First-principles data

ordered Hf₀.₅Zr₀.₅O₂ (space group Pmmn), +2% biaxial strain in the (001) plane by PBEsol => conduction-band effective mass 0.84 m₀
In₃GaTe₂Se₂, two-dimensional (2D) nanosheet, +2% uniaxial strain in its plane, at right angles to a shortest lattice vector by PBEsol => conduction-band effective mass 0.17 m₀
ScAlO₃ (space group R32) by PBE (remark: doubtful) => conduction-band effective mass 1.91 m₀
TaSbO5 (space group Pm) by PBE => conduction-band effective mass 0.47 m₀
In₅AlP₆ (space group Cm), +3% uniaxial strain along [001] by PBEsol => conduction-band effective mass 0.07 m₀
InScAl₂Sb₄ (space group Pmm2) by PBE => conduction-band effective mass 0.61 m₀
ScLuGa₂O₆ (space group P3̄m1), on the lattice of ScLuAl2O6 by PBE => conduction-band effective mass 0.37 m₀
Ba3ZrHf2O9 (space group P4/mmm), +1% biaxial strain in the (001) plane by r2SCAN => conduction-band effective mass 0.55 m₀
Mg2GeO4 (space group Fd-3m), -1% biaxial strain in the (110) plane by GLLB-SC => conduction-band effective mass 0.41 m₀
GaAlPSb (space group Pmm2) by PW91 (remark: doubtful: the gap is so narrow that the bands may be inverted) => conduction-band effective mass 0.15 m₀
SrGa2Se4 (space group Cccm), -1.2% biaxial strain in the (010) plane by PBEsol => conduction-band effective mass 0.32 m₀
Mg₅Cd₂O₇ (space group I4/mmm), +3% biaxial strain in the (001) plane, other dimensions held by PBE => conduction-band effective mass 0.24 m₀
α-LiGaO2 (space group R-3m), -1.2% uniaxial strain along [11-20] by WC => conduction-band effective mass 0.40 m₀
wurtzite BN, +0.75% biaxial strain in the (0001) plane by non-SCC DFTB (tight binding) => conduction-band effective mass 0.71 m₀
Sr₂InTaO₆ (space group P4/mmm) by AM05 => conduction-band effective mass 0.43 m₀
Zn₂SiO₄-II, +1.5% biaxial strain in the (001) plane by mBJ => conduction-band effective mass 0.43 m₀
CaTiO₃ (space group P4mm) by PBE+SOC => conduction-band effective mass 0.61 m₀
ordered MoSe₁.₂₅Te₀.₇₅ (space group Pm) by LDA (remark: doubtful) => conduction-band effective mass 0.66 m₀
In2ClI (space group Amm2), +1.5% uniaxial strain along [010] by rev-vdW-DF2 (remark: doubtful: the result may have an error that comes from the set-up or the analysis) => conduction-band effective mass 0.26 m₀
Pt₃SSe₅ (space group P3m1), on the lattice of Sn3SSe5 by rev-vdW-DF2 => conduction-band effective mass 0.27 m₀
Ge₂HfN₄ (space group Pm), +1.5% biaxial strain in the (010) plane by PBE => conduction-band effective mass 0.28 m₀
ordered Zr₀.₇₅Ti₀.₂₅O₂ (space group I4̄2m), +1% biaxial strain in the (110) plane by PBEsol (remark: doubtful) => conduction-band effective mass 2.83 m₀
Be₂MgZn₂O₅ (space group Cm), +3% biaxial strain in the (001) plane by PBEsol => conduction-band effective mass 0.35 m₀
NaLi₂F₃ (space group P2₁/m) by PBEsol => conduction-band effective mass 0.73 m₀
Ga5AlP4As2 (space group Cm) by r2SCAN (remark: doubtful) => conduction-band effective mass 0.33 m₀
Zr2GeSiO8 (space group I-4), -3.6% uniaxial strain along [001] by PBE (remark: doubtful) => conduction-band effective mass 1.69 m₀
γ-Si3N4 (space group Fd-3m), +1.6% biaxial strain in the (110) plane, other dimensions held by PBEsol => conduction-band effective mass 0.38 m₀ [experiment: Si3N4 (amorphous): electron mass 0.5 m_e (film, approximate value)]
ordered Ga₀.₅Al₁.₅O₃ (space group R3), -2% uniaxial strain along [11-20] by PBEsol => conduction-band effective mass 0.38 m₀
ordered Ge₀.₅Si₀.₅S₂ (space group I4̄) by PBE => conduction-band effective mass 1.11 m₀
B3 AlP, +1.6% biaxial strain in the (001) plane by r2SCAN => conduction-band effective mass 0.34 m₀
Ge2As2Te5 (space group P-3m1), +1.6% biaxial strain in the (0001) plane by rev-vdW-DF2 (remark: doubtful: the gap is so narrow that the bands may be inverted) => conduction-band effective mass 0.07 m₀
SnCdO₂ (space group P4mm), on the lattice of SnZnO2 by mBJ => conduction-band effective mass 0.41 m₀